Formula  Space group  Functional  Magnetic moment per atom [μB per atom]
WTe₈Se₇O₃₂  P1  r²SCAN  0.0